crystal & system & functional & remark & result \\
\hline
Fd-3m Ge_(1−x)P_x with x = 1.85% (8.1×10²⁰ substitutional P atoms per cm³) & periodic array of neutral dopants, at the undoped r2SCAN lattice, no spin-orbit coupling, conduction band edge taken at L & HSE06 on r2SCAN geometries & this method missed its lab check; the sampled k-points may miss some valleys & optical effective mass of electrons m*$_{opt}$ 0.182 mₑ; ħω_p 2.48 eV \\
O vacancy occupied by a single H atom in amorphous In-Sn-Zn-O (In:Sn:Zn = 3:1:2) & charge +1, with H bonded to Zn at 1.79 Å, Zn at 1.79 Å, Zn at 1.88 Å, and 2.84 Å from the nearest O & DFT (r2SCAN) & a learned potential made the glass; this method's wavenumbers just missed their lab check & ω$_{max}$ of H (harmonic) 1285 1/cm; Bader charge of the hydrogen atom -0.48 e \\
a-InGaZnO$_4$ obtained at a quenching rate of 270 K ps⁻¹ & Zn atom (bonded to 4 O; 3.82 Å from the defect) at an O vacancy (charge +2; the missing O was bonded to 2 In and 1 Ga; nearest metals Ga at 1.9 Å, In at 2.4 Å, In at 2.6 Å, Ga at 3.5 Å and Ga at 3.5 Å) & DFT (r2SCAN) & such values missed their lab check; a learned potential made the glass & ⁶⁷Zn NQCC (C_Q) -21.3 MHz; electric-field-gradient (EFG) asymmetry η 0.64 \\
amorphous In-Ga-Zn oxide (In:Ga:Zn = 1:3:6) & O atom (bonded to 2 Ga and 2 Zn; 3.01 Å from the defect) at an O vacancy holding one H (charge -1; as H on metal; the missing O was bonded to 1 In and 2 Zn; nearest metals Zn at 1.8 Å, In at 2.1 Å, Zn at 2.8 Å, Zn at 2.8 Å and Zn at 3.0 Å) & LAK on r2SCAN geometries & such values missed their lab check; a learned potential made the glass; it may ionize in a larger cell; metals trap two of the electrons, and in HSE06 such forms are almost never as stable as charge +1 & ¹⁷O quadrupolar coupling constant C_Q 1.85 MHz \\
abstraction reaction SiHF$_3$ + H → SiF$_3$ + H$_2$ in the gas phase & - & CCSD(T)//ωB97X-D3(BJ) & - & ΔH$_r$(T = 298 K) -11.5 kJ/mol \\
decomposition step of surface-bound cyclic CH(CH$_2$CH$_3$)CH$_2$CH$_2$CH$_2$CH$_2$ to cyclic C(CH$_2$CH$_3$)CH$_2$CH$_2$CH$_2$CH$_2$ plus adsorbed H on Co(0001) & - & harmonic transition-state theory on rev-vdW-DF2 & this method missed its lab check on barriers & lg(k$_{fwd}$/s⁻¹) at 200 °C 1.8; lg(k$_{fwd}$/s⁻¹) at 300 °C 3.6; lg(k$_{fwd}$/s⁻¹) at 400 °C 4.8; base-10 logarithm of the per-site reverse rate constant in s⁻¹ at 300 °C and unit coverages 8.5; log10 of the reactive uptake coefficient per gas-surface collision at T = 300 °C -6.9 \\
gaseous [Ga(vinyl)3]2 & - & PBE0-D3(BJ) & - & shortest Ga-C bond length (center to ligand) 1.948 Å; longest center-to-ligand Ga-C distance 1.983 Å; IAO charge on the central Ga 0.76 e; central-atom Ga charge from Bader charge analysis 1.36 e; internuclear distance between the central atoms 3.353 Å \\
gas-phase reaction Ge(NEtMe)4 + H2O → Ge(NEtMe)3(OH) + HNEtMe & - & r2SCAN-D4//PBE0-D3(BJ) & not checked against measurements; the barrier from the reactants' complex may be much higher & one-step activation enthalpy at 298 K relative to the separated reactants 57.9 kJ/mol \\
gas-phase reaction SiH(NMe2)3 + H2O → SiH(NMe2)2(OH) + HNMe2 & - & ωB97M(2)//PBE0-D3(BJ) & not checked against measurements; the barrier from the reactants' complex may be much higher & one-step activation enthalpy at 298 K relative to the separated reactants 68.5 kJ/mol \\
V_O with added N near the a-SiO$_2$/a-InGaZnO$_4$ interface (model 2) & 0.5 Å into the amorphous InGaZnO4 from interface 2 & HISS & one site in one model; the defect moves or rebonds away from this site; a lower structure may be missing; includes a wider rearrangement of the stack; not checked against measurements & nitrogen binding energy (positive when bound, relative to the free atom) for a charge-conserving reaction at q = +2 1.61 eV; E$_{bind}$ of N (isolated-atom reference, positive = stable against loss of the atom), E$_F$ at the amorphous InGaZnO$_4$ VBM 2.36 eV; E$_{bind}$ of N (isolated-atom reference, positive = stable against loss of the atom), E$_F$ at mid-gap of amorphous InGaZnO$_4$ 1.61 eV \\
initially bare amorphous HfO$_2$ surface at an adsorbed HF coverage of 7.5 nm⁻² & removal of one surface atom as H2O(g), 1.20 nm² cell & RPBE//r2SCAN+rVV10 & not checked against measurements; a rebuilt layer, which a real surface needn't reach; an upper bound; one patch of a glass that a learned potential made & ΔE$_{rem}$ (minimum over sites found, any ligands supplied by the surface) 0.62 eV \\
oxygen vacancy in amorphous In–Zn–O (In:Zn = 1:5) & mean over sites, Fermi level at the conduction band minimum, against ½O2 & DFT (r2SCAN) & a learned potential made the glass; not checked against measurements; some of its traps are shallow in r2SCAN, and may ionise in a larger cell & defect formation energy E^f[X^q] for q = 0 3.71 eV \\
gaseous SO2H2 & name: dihydridodioxosulfur & CCSD(T)//ωB97X-D3(BJ) & the ion is at best metastable; a dipole-bound anion wouldn't show in this basis & adiabatic electron affinity EA_ad -0.16 eV \\
interstitial Cu in organosilicate glass (SiCOH) where methyl groups number one-third of the Si atoms & charge +1, Fermi level at mid-gap, mean over cells' lowest sites & PBEsol on r2SCAN geometries & not checked against measurements; the glass is a bond-switching model & E$_{sol}$ vs. bulk Cu 2.35 eV; solution energy relative to a free copper atom -1.73 eV \\
SiBrI* → SiI* + Br* on the Si/Ti-terminated C54-TiSi$_2$(131) surface (lattice parameters a < b < c) & - & harmonic transition-state theory on r2SCAN+rVV10//rev-vdW-DF2 & the same calculation in rev-vdW-DF2 missed its lab check on barriers; the surface itself rearranges; a lower minimum than the products' lies just after the saddle; the barrier may be far too high, as the path may not begin at the reactant's lowest pose; the saddle is mainly another motion than the bond's breaking & base-10 logarithm of the per-site reverse rate constant in s⁻¹ at 300 °C and unit coverages 4.7 \\
a-InGaZnO (In:Ga:Zn = 2:1:2) & O atom (bonded to 1 In, 1 Ga and 1 Zn; 3.31 Å from the defect) at an O vacancy holding one H (charge +1; as H on metal; the missing O was bonded to 1 In, 1 Ga and 2 Zn; nearest metals Zn at 2.0 Å, Zn at 2.0 Å, Ga at 2.2 Å, In at 2.9 Å and Zn at 3.1 Å) & LAK on r2SCAN geometries & such values missed their lab check; a learned potential made the glass; includes a lasting rearrangement of the glass; the sign means little, as η is near 1 & ¹⁷O quadrupolar coupling constant C_Q 4.02 MHz \\